Crystal	Space group	System	Theory	Remark	Result
Ba2IrAgC	P4/mmm	-	PBEsol	-	E_f -0.12 eV per atom
vanadium diboride	R-3m, No. 166	+0.8% uniaxial strain along [0001]	rSCAN	-	DOS near E_F (about ±0.2 eV) 0.192 states/eV per atom
B3PAsSb	P3m1, No. 156	+0.8% uniaxial strain along [0001]	HSE06	-	calculated bandgap energy 1.06 eV
BiVO4	Pbcn	-	HSE06	-	calculated bandgap energy 3.74 eV
KAg2SbSe4	I-42m, No. 121	+1% biaxial strain in the (100) plane	LDA	-	DOS near E_F (about ±0.2 eV) 0.022 states/eV per atom
lithium aluminate	I-42d, No. 122	-	vdW-DF	-	frequency of the lowest Γ-point optical mode (negative values denote imaginary frequencies) 287.3 1/cm
Co2NiAl3	C2/m	-	r2SCAN	-	frequency of the lowest Γ-point optical mode (negative values denote imaginary frequencies) 167.8 1/cm
Ta3NbAu	Cm, No. 8	-	r2SCAN	-	DOS near E_F (about ±0.4 eV) 0.839 states/eV per atom; maximum phonon frequency at Γ (simulation cell) 211.3 1/cm; formation energy referenced to the I4/m phases of Ta4Au and Nb4Au 0.349 meV atom⁻¹
SrCaPt2Ga	Imm2, No. 44	-1.5% biaxial strain in the (010) plane, other dimensions held	TM	-	DOS near E_F (about ±0.2 eV) 0.400 states/eV per atom
yttrium diboride	C2/m, No. 12	on the lattice of YC2	PBEsol	-	DOS near E_F (about ±0.2 eV) 0.332 states/eV per atom; polarization-averaged intraband plasma energy 4.279 eV; orientation-averaged ρλ product 15.38 10⁻¹⁶ Ω m²
ordered Hf0.75Zr0.25Se2	P-3m1, No. 164	-	N12	-	calculated bandgap energy 0.38 eV
BaAgCuZn	R3m	-	HSE06	-	calculated bandgap energy 0.00 eV
TaRu5Si4	P4/mmm, No. 123	at 8 GPa	HSEsol	-	atomic volume 12.3 Å^3/atom
Sr5Al	R32	-	MACE-MPA-0 (machine-learned potential)	-	atomic volume 43.9 Å^3/atom
ordered Mg0.25Cd0.75Te	I-42m, No. 121	-	r2SCAN	-	E_f -0.69 eV per atom
HfZrZnGa	F222, No. 22	-	HSE06	-	atomic volume 18.4 Å^3/atom
TaNbPd3	Cmcm, No. 63	-	PET-OMAD-S (machine-learned potential)	without LO-TO splitting	highest Γ-point phonon frequency 220 1/cm
Ga3AlP2N2	Cmm2, No. 35	-	PBEsol	-	atomic volume 15.2 Å^3/atom
Pb3Bi2Te6	R-3m, No. 166	-	r2SCAN+rVV10	-	calculated smallest valence-to-conduction band gap at the same k-point 0.860 eV
In2AlBAs4	Amm2, No. 38	-	PBEsol	-	atomic volume 22.8 Å^3/atom
SrAu2In5	C2/m, No. 12	-	MACE-MPA-0 (machine-learned potential)	without LO-TO splitting	highest Γ-point phonon frequency 144 1/cm
Ca2AsCl	P4/mmm	-	vdW-DF2	without LO-TO splitting	highest Γ-point phonon frequency 210 1/cm
ReRuRhGe	F-43m	-	PBEsol	-	density 13.61 g/cm³; mean NN distance 2.637 Å; lattice parameter a 6.090 Å; ⟨d_NN⟩ (Re site, 8-fold coordination) 2.637 Å
zinc silicate	I-42m, No. 121	-	mBJ	-	electron band mass 0.46 m_e